Within r2SCAN, Sr3MnNi2O9 (P-3m1) (remark: doubtful: the cell and its end members may not have kept one structure) is found to have an enthalpy of mixing ΔH$_{mix}$ from the Pm$\bar{3}$m end members SrNiO$_3$ and SrMnO$_3$ of 0.541 meV per atom.